a free-standing (110) film of 8 cation layers cut from cubic (Fm-3m) HfO2, with 3 H2O taken up on each face per 36 Å² cell by r2SCAN+rVV10 (remark: not checked against measurements; the film left that phase as it relaxed, and what it became depends on the search; some molecules are loosely bound and turn easily; sensitive to the arrangement of H) -> deviation of the cation interplanar spacing d_7,8 from its bulk value (planes indexed from the higher-vacuum-level surface) -8.4 %
free-standing (210) slab of antipolar orthorhombic (Pbca) Hf0.5Zr0.5O2 with 8 cation layers, indexed on a 10.0 × 5.2 × 5.1 Å cell, Hf and Zr in alternate planes, bare by r2SCAN+rVV10 (remark: this method missed its lab check) -> deviation of the cation interplanar spacing d_7,8 from its bulk value (planes indexed from the higher-vacuum-level surface) -17.8 %
substrate-free ZrO2 film with a thickness of 8 cation layers, cut parallel to the (101) plane of the polar Pca21 crystal, polar axis c, with 1 × (O replaced by N on the positive face and O replaced by F on the negative face) per 37 Å² cell by r2SCAN+rVV10 (remark: not checked against measurements) -> interlayer relaxation between cation layers 7 and 8 relative to the bulk (numbered from the positive polar surface) -9.6 %